Computed values

Compound & Space group & Functional & Result \\
\hline
skutterudite Ge$_3$Rh$_2$S$_3$ & - & r²SCAN with independent particles and HSE06's gap & photovoltaic efficiency limit for an absorber thickness of 50 nm 11.5 % \\
K2Na3Au5H15 & I4/mmm & r²SCAN with independent particles and HSE06's gap & photovoltaic efficiency limit for an absorber thickness of 50 nm 24.8 % \\
Pd$_2$RbSe$_3$ & R$\bar{3}$m & r²SCAN with independent particles and HSE06's gap & photovoltaic efficiency limit for an absorber thickness of 50 nm 23.8 % \\
Rb2Na2BaP2 & R-3m & an independent-particle absorption spectrum (r²SCAN+rVV10, shifted to HSE06's gap) & photovoltaic efficiency limit for an absorber thickness of 50 nm 17.2 %; birefringence (λ = 589 nm) 0.399; index of refraction n for 589 nm light 2.73; computed optical absorption edge minus bandgap 0.16 eV \\
AgAuH$_6$Rb$_2$ & I4/mmm & r²SCAN with independent particles and HSE06's gap & photovoltaic efficiency limit for an absorber thickness of 50 nm 4.2 % \\
Au$_2$H$_6$KNa & Cmme & r²SCAN with independent particles and HSE06's gap & photovoltaic efficiency limit for an absorber thickness of 50 nm 21.7 % \\
AsK$_2$P$_2$ & Fmmm & an independent-particle absorption spectrum (r²SCAN+rVV10, shifted to HSE06's gap) & photovoltaic efficiency limit for an absorber thickness of 50 nm 17.5 %; birefringence (λ = 589 nm) 2.541; index of refraction n for 589 nm light 3.14; computed optical absorption edge minus bandgap 0.20 eV \\
CuNaS$_3$Ti & Pnma & r²SCAN with independent particles and HSE06's gap & photovoltaic efficiency limit for an absorber thickness of 50 nm 12.9 % \\
MoSeBr & F-43m & r²SCAN with independent particles and HSE06's gap & photovoltaic efficiency limit for an absorber thickness of 50 nm 10.9 % \\